1. TiSi2 (Cmcm), C bound to the Ti vacancy, C coordination: 3 Si + 2 Ti: RPBE on rescaled r²SCAN geometries (remark: not checked against measurements) binding energy Eb between the vacancy and the C interstitial (zero-point vibrations omitted, positive if binding is favourable) 0.53 eV, trapping energy of interstitial carbon at the vacancy (positive if trapping is favourable, including r2SCAN zero-point energy) 0.52 eV
2. WSi2 (I4/mmm), C bound to the W vacancy, carbon with 5 Si in its first coordination shell: PBEsol on rescaled r²SCAN geometries (remark: not checked against measurements) binding energy Eb between the vacancy and the C interstitial (zero-point vibrations omitted, positive if binding is favourable) 1.69 eV, trapping energy of interstitial carbon at the vacancy (positive if trapping is favourable, including r2SCAN zero-point energy) 1.69 eV